Calculated properties

Within transition-state theory on rev-vdW-DF2//r2SCAN+rVV10, the reaction O-H* + Si3H8 → O-SiH2(SiH3)* + SiH4 (first ligand exchange) on α-cristobalite SiO₂(101) with a single-silanol surface concentration of 4.9 × 10¹⁴ cm⁻² (periodic cell with a 1.63 nm² cross section) (remark: r2SCAN+rVV10 missed its lab check on barriers) is found to have a log_10 r for barrier crossing from the gas phase (r in s⁻¹ per unoccupied site, p = 1 Torr, T = 100 °C) of -16.8, a log_10 r for barrier crossing from the gas phase (r in s⁻¹ per unoccupied site, p = 1 Torr, T = 200 °C) of -13.2, a log_10 r for barrier crossing from the gas phase (r in s⁻¹ per unoccupied site, p = 1 Torr, T = 300 °C) of -10.8, a log_10 r for barrier crossing from the gas phase (r in s⁻¹ per unoccupied site, p = 1 Torr, T = 400 °C) of -9.1, a log10 k for the surface reaction of the adsorbed reactant (k in s⁻¹, 100 °C) of -11.0 and a log10 k for the surface reaction of the adsorbed reactant (k in s⁻¹, 200 °C) of -6.3.
The reaction H2O → OH* + H* (dissociative adsorption) on bare Ag(111) facet (1.15 nm² slab cell) was studied in transition-state theory on rev-vdW-DF2//r2SCAN+rVV10 (remark: r2SCAN+rVV10 missed its lab check on barriers), where its lg(r/s⁻¹) per free surface site, gas → TS, 1 Torr, 100 °C equals -14.2, its lg(r/s⁻¹) per free surface site, gas → TS, 1 Torr, 200 °C equals -10.5, its lg(r/s⁻¹) per free surface site, gas → TS, 1 Torr, 300 °C equals -8.1, its lg(r/s⁻¹) per free surface site, gas → TS, 1 Torr, 400 °C equals -6.4, its log10 k (s⁻¹) for barrier crossing from the adsorbed state, 100 °C equals -8.1 and its log10 k (s⁻¹) for barrier crossing from the adsorbed state, 200 °C equals -4.0.
Within transition-state theory on rev-vdW-DF2//r2SCAN+rVV10, the reaction AsH3(g) → AsH2* + H* (dissociative adsorption; AsH2 goes to the Ga atom and H to the As atom) at two bonded surface atoms (bare Ga and bare As) on clean GaAs(110), strained by −1.5% in its plane (1.31 nm² cell) (remark: r2SCAN+rVV10 missed its lab check on barriers) is found to have a lg(r/s⁻¹) per free surface site, gas → TS, 1 Torr, 400 °C of -1.8, a lg(r/s⁻¹) per free surface site, gas → TS, 1 Torr, 550 °C of -0.9, a lg(r/s⁻¹) per free surface site, gas → TS, 1 Torr, 700 °C of -0.2, a log10 k (s⁻¹) for barrier crossing from the adsorbed state, 400 °C of 5.2, a log10 k (s⁻¹) for barrier crossing from the adsorbed state, 550 °C of 6.6 and a log10 k (s⁻¹) for barrier crossing from the adsorbed state, 700 °C of 7.6.
The etch step (*N)SiF3 + COF2(g) → *N(COF) + SiF4(g) (COF2 breaking the last Si-N back bond; once the site has reacted with 2 HF) on (0001)-oriented β-Si₃N₄ capped with F and NH at respective areal densities of 6.0 and 6.0 per nm² (periodic slab with a lateral area of 1.50 nm²) was studied in transition-state theory on HSE06-D3(BJ)//r2SCAN+rVV10 with a CCSD(T) cluster correction (remark: r2SCAN+rVV10 missed its lab check on barriers), where its common logarithm of the rate in s⁻¹ per empty site for crossing the barrier from the gas at 1 Torr and 25 °C equals -43.7, its common logarithm of the rate in s⁻¹ per empty site for crossing the barrier from the gas at 1 Torr and 250 °C equals -24.9, its common logarithm of the rate in s⁻¹ per empty site for crossing the barrier from the gas at 1 Torr and 600 °C equals -14.6, its log₁₀ of the surface reaction rate constant k (s⁻¹) from the adsorbed state at 25 °C equals -37.8, its log₁₀ of the surface reaction rate constant k (s⁻¹) from the adsorbed state at 250 °C equals -17.1 and its log₁₀ of the surface reaction rate constant k (s⁻¹) from the adsorbed state at 600 °C equals -6.0.
Within transition-state theory on HSE06-D3(BJ)//r2SCAN+rVV10, the reaction H(g) + F* → HF(g) (abstraction by a radical) at a surface Ge atom on F-covered Ge(111) (1.25 nm² slab cell) (remark: r2SCAN+rVV10 missed its lab check on barriers) is found to have a lg(r/s⁻¹) per free surface site, gas → TS, 1 Torr, 300 °C of 2.4, a lg(r/s⁻¹) per free surface site, gas → TS, 1 Torr, 400 °C of 3.0 and a lg(r/s⁻¹) per free surface site, gas → TS, 1 Torr, 500 °C of 3.4.
The etch step (*Si)(*SiH)2Si• + C2F6(g) → (*Si)(*SiH)2SiF + CF3(CF2)(g) (the dangling bond taking F from C2F6) on Si(110), with one H on each top Si atom (1.25 nm² cell) was studied in transition-state theory on RPBE//r2SCAN+rVV10 (remark: r2SCAN+rVV10 missed its lab check on barriers; semilocal DFT tends to lower or remove radicals' barriers), where its common logarithm of the rate in s⁻¹ per empty site for crossing the barrier from the gas at 1 Torr and 25 °C equals -17.0, its common logarithm of the rate in s⁻¹ per empty site for crossing the barrier from the gas at 1 Torr and 250 °C equals -8.7 and its common logarithm of the rate in s⁻¹ per empty site for crossing the barrier from the gas at 1 Torr and 600 °C equals -4.0.
Within transition-state theory on RPBE//r2SCAN+rVV10, the reaction Ga(CH3)3(g) → Ga(CH3)2* + CH3* (dissociative adsorption) at two atoms of one trimer (bare As and bare As) on clean (2×2)-reconstructed InAs(111)B surface (1.92 nm² slab cell) (remark: r2SCAN+rVV10 missed its lab check on barriers) is found to have a lg(r/s⁻¹) per free surface site, gas → TS, 1 Torr, 400 °C of -14.4, a lg(r/s⁻¹) per free surface site, gas → TS, 1 Torr, 550 °C of -11.7 and a lg(r/s⁻¹) per free surface site, gas → TS, 1 Torr, 700 °C of -9.8.
The reaction CH3(g) + H* → CH4(g) (abstraction by a radical) at a surface N atom on H-covered GaN(000-1) surface (H on 3 of every 4 surface atoms, 1.05 nm² slab cell) was studied in transition-state theory on rev-vdW-DF2//r2SCAN+rVV10 (remark: r2SCAN+rVV10 missed its lab check on barriers), where its lg(r/s⁻¹) per free surface site, gas → TS, 1 Torr, 700 °C equals 3.3, its lg(r/s⁻¹) per free surface site, gas → TS, 1 Torr, 900 °C equals 3.5 and its lg(r/s⁻¹) per free surface site, gas → TS, 1 Torr, 1100 °C equals 3.6.